Calculated properties

At the one-shot HSE06 on r2SCAN+rVV10 orbitals and geometries level, an unsupported (100) nanosheet comprising 6 cationic layers of antipolar Pbca-Hf0.5Zr0.5O2 (Miller indices referred to a 10.0 × 5.2 × 5.1 Å cell, alternating Hf and Zr planes, 1 NH3 adsorbed per 27 Å² cell on each surface) (remark: not checked against measurements; sensitive to the arrangement of H; the k-mesh can miss a band edge) shows an ionization energy averaged over both surfaces of 6.19 eV, an average electron affinity (EA) of the top and bottom surfaces of 0.72 eV and a calculated E_gap (counting any surface states) of 5.47 eV. At the r2SCAN+rVV10 level, an unsupported (10-10) nanosheet of 6 cation layers taken from the wurtzite polymorph of AlN (P6_3mc) (3x2 cell, bare film, Sc-doped at 1 Al sites, cell area 92 Å², dopants in the 2nd cation layer) (remark: not checked against measurements; the k-mesh can miss a band edge) shows a vacuum level on the side nearer the dopants minus the valence band edge energy of 5.74 eV, an ionization energy I of the face farther from the dopants of 5.85 eV, a χ (dopant-side surface) of 2.60 eV, a surface electron affinity on the side of the slab furthest from the dopant atoms of 2.71 eV and a calculated E_gap (counting any surface states) of 3.14 eV. At the one-shot HSE06 on r2SCAN+rVV10 orbitals and geometries level, an M-phase (P21/c) ZrO2 (101) film with 8 layers of metal ions and vacuum on both sides (H2O coverage of 3 per 42 Å² on each side) (remark: not checked against measurements; sensitive to the arrangement of H; the k-mesh can miss a band edge) shows an ionization energy averaged over both surfaces of 6.96 eV, an average electron affinity (EA) of the top and bottom surfaces of 1.25 eV and a calculated E_gap (counting any surface states) of 5.71 eV. According to r2SCAN+rVV10, a substrate-free HfO2 film with a thickness of 8 cation layers, cut parallel to the (101) plane of the polar Pca21 crystal (polar c axis, -1.5% in-plane biaxial strain, unpassivated) (remark: the same calculation in HSE06 missed its lab check; it may have no barrier to the lower form; only metastable; the k-mesh can miss a band edge) has an IE from the bulk valence band edge (P⁺ face) of 5.38 eV and an E_vac − E_VBM(bulk) at the negative polar surface of 8.25 eV. At the one-shot HSE06 on r2SCAN+rVV10 orbitals and geometries level, a substrate-free ZrO2 film with a thickness of 6 cation layers, cut parallel to the (010) plane of the polar Pca21 crystal (polar c axis, 2×1 surface cell (54 Å²), unpassivated, 1 Sr_Zr + 1 V_O per cell, Sr in the surface cation layer) (remark: not checked against measurements; the k-mesh can miss a band edge) shows a vacuum level on the side nearer the dopants minus the valence band edge energy of 7.37 eV, an ionization energy I of the face farther from the dopants of 8.76 eV, a χ (dopant-side surface) of 2.13 eV, a surface electron affinity on the side of the slab furthest from the dopant atoms of 3.53 eV and a calculated E_gap (counting any surface states) of 5.24 eV. At the one-shot HSE06 on r2SCAN+rVV10 orbitals and geometries level, a free-standing rutile (P42/mnm) GeO2(110) slab with 4 cation layers (cell: 2×1, cell area: 36 Å², HF uptake: 2 per face per cell) (remark: this method missed its lab check; sensitive to the arrangement of H; the k-mesh can miss a band edge) shows an E_vac − E_VBM(bulk) averaged over both surfaces of 9.05 eV. At the one-shot HSE06 on r2SCAN+rVV10 orbitals and geometries level, a free-standing (001) film of 6 cation layers cut from monoclinic (P21/c) ZrO2 (2×1 cell, bare, doped with 2 La for Zr and 1 O vacancy per 54 Å² cell, dopants in the second cation layer) (remark: not checked against measurements; includes a lasting rearrangement of the host; the k-mesh can miss a band edge) shows a vacuum level on the side nearer the dopants minus the valence band edge energy of 8.36 eV, an ionization energy I of the face farther from the dopants of 8.87 eV, a χ (dopant-side surface) of 3.01 eV, a surface electron affinity on the side of the slab furthest from the dopant atoms of 3.52 eV and a calculated E_gap (counting any surface states) of 5.35 eV. At the one-shot HSE06 on r2SCAN+rVV10 orbitals and geometries level, a free-standing (001) film of 6 cation layers cut from monoclinic (P21/c) HfO2 (2×1 cell, bare, doped with 1 La for Hf and 1 F for O per 53 Å² cell, dopants in the middle layers) (remark: not checked against measurements; the k-mesh can miss a band edge) shows an ionization potential (IP) at the face with the higher vacuum level of 8.18 eV, an ionization potential (IP) at the face with the lower vacuum level of 7.83 eV, an electron affinity (EA) at the higher-vacuum-level face of 3.04 eV, an electron affinity of the surface with the lower vacuum level of 2.69 eV and a calculated E_gap (counting any surface states) of 5.14 eV. According to one-shot HSE06 on r2SCAN+rVV10 orbitals and geometries, a free-standing (100) film of 6 cation layers cut from θ (C2/m) Al2O3 (indexed on a 11.8 × 2.9 × 5.6 Å cell, 2×1 cell, with 1 × (3 O replaced by 2 N) on each face per 33 Å² cell) (remark: this method missed its lab check; the k-mesh can miss a band edge) has an E_vac − E_VBM(bulk) averaged over both surfaces of 9.59 eV. At the r2SCAN+rVV10 level, a free-standing (111) film of 6 cation layers cut from monoclinic (P21/c) HfO2 (bare, doped with 2 Gd for Hf and 1 O vacancy per 49 Å² cell, dopants in the middle layers) (remark: not checked against measurements; the k-mesh can miss a band edge; 4f levels left out) shows an ionization potential (IP) at the face with the higher vacuum level of 7.18 eV, an ionization potential (IP) at the face with the lower vacuum level of 6.94 eV, an electron affinity (EA) at the higher-vacuum-level face of 3.13 eV, an electron affinity of the surface with the lower vacuum level of 2.89 eV and a calculated E_gap (counting any surface states) of 4.05 eV. At the one-shot HSE06 on r2SCAN+rVV10 orbitals and geometries level, a free-standing (100) film of 6 cation layers cut from polar orthorhombic (Pca21) Hf0.5Zr0.5O2 (polar axis c, Hf and Zr in alternate planes, 1×2 cell, bare, doped with 2 Ga for Hf and 1 O vacancy per 51 Å² cell, dopants in the second cation layer at the face with the lower vacuum level before doping) (remark: not checked against measurements; the doped film is only metastable; the k-mesh can miss a band edge) shows an IE on the side of the slab with the higher vacuum level before doping of 8.37 eV, an E_vac − E_VBM at the face with the lower vacuum level before doping of 8.22 eV, an electron affinity at the face with the higher vacuum level before doping of 3.25 eV, an electron affinity at the face with the lower vacuum level before doping of 3.10 eV and a calculated E_gap (counting any surface states) of 5.12 eV. At the r2SCAN+rVV10 level, a free-standing α-Al2O3(0001) thin film (corundum, R-3c, 7 cation layers) (hkl referred to a 4.8×4.8×13.0 Å cell, p(2×2) surface cell, clean surfaces, 2 Ca substituting Al and 1 O vacancy per 78 Å², dopants in cation layer 2) (remark: not checked against measurements; the k-mesh can miss a band edge) shows a vacuum level on the side nearer the dopants minus the valence band edge energy of 5.84 eV, an ionization energy I of the face farther from the dopants of 6.12 eV, a χ (dopant-side surface) of 1.43 eV, a surface electron affinity on the side of the slab furthest from the dopant atoms of 1.71 eV and a calculated E_gap (counting any surface states) of 4.41 eV.